First-principles data

| formula | space group | functional | isotropic aggregate V_P [km s⁻¹] | polycrystalline transverse sound velocity [km s⁻¹] | Debye temperature from elastic constants [K] |
|---|---|---|---|---|---|
| HfTa2Rh3Zn6 | Cmm2 | DFT-PBEsol | 4.484 | 2.282 | 309.9 |
| BGaP2Si4 | I-4 | DFT (r2SCAN) | 8.332 | 5.152 | 652.2 |
| ZnCoTe2O6 | P21/c | DFT (r2SCAN) | 4.957 | 2.769 | 399.5 |
| Sr2InReO6 | P21/c | DFT-PBEsol | 5.734 | 2.916 | 413.2 |